Calculations on Cl* on Ru(0001) with 15.7 pre-adsorbed Zn* per nm² (1.02 nm² cell) with RPBE//rev-vdW-DF2 (remark: the same calculation in rev-vdW-DF2 missed its lab check on clean surfaces) yield an adsorption energy (negative if bound) of -2.71 eV and a change in adsorption energy from the clean surface (positive if weaker) of 0.68 eV.
Calculations on the B–Mg complex (B(N)–Mg(B)) in h-BN (at the measured lattice, charge +2, spin 1/2, about Cs symmetry, nucleus: N with 3 B at 1.45 to 1.49 Å, 3.11 Å from the atom with the most spin, mean of 2 alike) with HSE06 yield a net p spin on the atom (in its PAW sphere) of 0.016 electrons.
With rev-vdW-DF2, we obtain for SiHCl2 on the Si-terminated (10-12) surface of NbSi2 precovered with 6.5 Br/nm² (1.53 nm² cell) (remark: the surface itself rearranges) a shortest bond from adsorbate Cl to surface Nb of 2.77 Å, a shortest bond from adsorbate Si to surface Si of 2.31 Å, a longest Cl-Si bond length within the adsorbate of 2.13 Å and a Si-H bond length within the adsorbate of 1.49 Å.
With r²SCAN+rVV10 on rev-vdW-DF2 geometries, we obtain for an ordered monolayer of the sulfonic acid C18H38O3S (R-SO3H → RSO3* + H*, R = octadecyl, H* on a surface anion) on bare wurtzite ZnO(10-10) (2.39 molecules per nm², 2 per cell) (remark: this kind of calculation missed its lab check; such changes were mostly too negative) a change in work function on coating (the step in the vacuum level, with no band bending) of -0.19 eV.
With harmonic transition-state theory on optB88-vdW//rev-vdW-DF2, we obtain for the reaction Rh(MeCp)(chd)* → Rh(cyclo[CH2CHCHCHCHCH])(MeCp)* + H* on Rh(111) precovered with 1.3 (MeCp) per nm² (1.57 nm² cell, chd: 1,3-cyclohexadiene) (remark: the same calculation in rev-vdW-DF2 missed its lab check on clean surfaces' barriers; may be too fast, as any rise to the separated fragments isn't counted) a log10 of the forward rate constant in s⁻¹ (200 °C) of 6.6, a log10 of the forward rate constant in s⁻¹ (300 °C) of 7.7 and a log10 of the forward rate constant in s⁻¹ (400 °C) of 8.4.
Calculations on the Ge–vacancy complex (Ge(Si)–V(O)) in alpha-quartz SiO2 (net spin 0 μB at charge 0 and 1 μB at charge -1) with r2SCAN (remark: the same atoms are lower as another defect; from an extrapolated curve; such barriers missed their lab check, and real ones can be far lower) yield a classical capture barrier from the configuration-coordinate curves (electron capture at charge 0) of 0.23 eV, a Marcus capture barrier (electron capture at charge 0) of 0.20 eV and a Marcus capture barrier (hole capture at charge -1) of 2.01 eV.
Calculations on wurtzite AlN:Mg,Zr (25 cation% Mg, 25 cation% Zr, dopants filling adjacent basal cation planes sequentially) (stress-free, Al24Mg12Zr12N48 cell, uniform polarization reversal through the layered hexagonal structure) with HSE06 on r²SCAN+rVV10 geometries yield a computed band gap (at the transition state) of 3.40 eV.
With RPBE, we obtain for the Σ51 (551)[1-10] symmetric tilt grain boundary in fcc Cu (pulled along its normal at 0 K with the lateral lattice held, 48-site bicrystal 2.5 Å across at its narrowest with boundaries 12 Å apart, 450 eV cutoff, strain counted from the clean bicrystal's length, tension positive) a normal stress (at 18% strain) of 13.3 GPa, a normal stress (at 21% strain) of 14.3 GPa and a normal stress (at 21.75% strain) of 14.5 GPa.